DFT results

Crystal  Space group  Theory  Remark  Net moment [μB per atom]
orthorhombic Al<sub>7</sub>Cu<sub>24</sub>Pd  Imm2  DFT (r2SCAN)  -  0.0
Zr15InSi16  Cm  DFT (r2SCAN)  -  0.0
orthorhombic Sc<sub>2</sub>Ge<sub>3</sub>  Immm  DFT (r2SCAN)  -  0.0
orthorhombic MgSeO<sub>4</sub>  Cmcm  hybrid DFT (HSE06)  -  0.0
trigonal NiCoSb<sub>2</sub>  P-3m1  DFT (r2SCAN)  the magnetic order is undecided  0.0
tetragonal Mn<sub>9</sub>Zn<sub>3</sub>O<sub>16</sub>  P-4m2  r2SCAN+U  the magnetic order is undecided  0.2
monoclinic ZrSe<sub>2</sub>S  P2<sub>1</sub>/m  optB86b-vdW  -  0.0
tetragonal GaAu<sub>8</sub>  I4/mmm  DFT (r2SCAN)  -  0.0
orthorhombic AlOs<sub>2</sub>Er<sub>2</sub>  Immm  DFT (r2SCAN)  4f moments left out  0.0
Rh6CuGa5  Cmmm  DFT (r2SCAN)  -  0.0
trigonal Ag<sub>2</sub>LaRbSb<sub>2</sub>  P-3m1  r2SCAN+rVV10  -  0.0
chalcopyrite CuBSe2  I-42d  r2SCAN+rVV10  -  0.0
half-Heusler TiNiSn  F-43m  r2SCAN+rVV10  -  0.0
rhombohedral Nb<sub>7</sub>PtLi<sub>24</sub>O<sub>32</sub>  R3m  DFT (r2SCAN)  the magnetic order is undecided  0.0
tetragonal CdHgS<sub>2</sub>  I-42d  r2SCAN+rVV10  -  0.0
orthorhombic Ac<sub>2</sub>S<sub>3</sub>  Pnma  DFT (r2SCAN)  -  0.0
orthorhombic CrMgLuS<sub>4</sub>  Imma  DFT (r2SCAN)  -  0.0
tetragonal RuCaSi  P4/nmm  DFT (r2SCAN)  -  0.0
orthorhombic AlHf<sub>4</sub>C<sub>2</sub>  Cmcm  DFT (PBEsol)  -  0.0
triclinic Ga<sub>27</sub>As<sub>26</sub>N  P1  hybrid DFT (HSE06)  -  0.0
orthorhombic Ag<sub>2</sub>Ba  Imma  DFT-LDA  -  0.0
Hf10In3Sb3  P-62m  r2SCAN+rVV10  -  0.0
scheelite-type NaIO<sub>4</sub>  -  hybrid DFT (HSE06)  -  0.0
Y2ScS3  P-3m1  DFT (PBEsol)  -  0.0
cubic Co<sub>4</sub>ThLa  F-43m  DFT (PBEsol)  -  0.0
monoclinic RuBiO<sub>4</sub>  P2<sub>1</sub>/c  DFT (r2SCAN)  -  0.0
hexagonal Cu<sub>2</sub>Pt<sub>3</sub>Sm  P6/mmm  DFT (r2SCAN)  4f moments left out  0.0
Ba7PtAl16O32  P1  r2SCAN0  -  0.0
orthorhombic FeMo<sub>5</sub>Ta<sub>6</sub>  Immm  DFT (r2SCAN)  the magnetic order is undecided  0.0
rhombohedral Li<sub>4</sub>NCl  R-3m  DFT (r2SCAN)  -  0.0
rhombohedral ScWP<sub>3</sub>O<sub>12</sub>  R-3  DFT (r2SCAN)  -  0.0
monoclinic Sc<sub>3</sub>CO<sub>2</sub>  C2/m  DFT (r2SCAN)  -  0.0